First-principles data

At the PET-OMat-S (machine-learned potential) level, TaV4W (F-43m) shows a bulk modulus B$_0$ of 211 GPa.

At the r²SCAN level, PdMgF6 (R-3) (on the lattice of PdZnF6) shows a theoretical electronic band gap of 2.44 eV.

At the r2SCAN+rVV10 level, CdO$_4$Sn$_3$ (Amm2, no. 38) shows a DOS near E$_F$ (about ±0.2 eV) of 0.037 states/eV per atom.

According to HSE06, F$_8$LaLi$_5$ (I$\bar{4}$m2, no. 119) has a D$_{calc}$ of 3.470 g cm⁻³, an average nearest-neighbour interatomic distance of 1.947 angstrom, a lattice parameter a of 6.910 angstrom, a unit-cell parameter c of 6.526 angstrom and an average nearest-neighbor distance at the 4-coordinate Li site of 1.974 angstrom.